Simulation summary

Within HSE06, on the structure from r2SCAN+U, pyrophanite (MnTiO3) is found to have an electronic permittivity in HSE06 of 5.06.